Ta2Pd4Au3 (C2/m) | GGA-PBEsol | V/N: 15.7 Å3/atom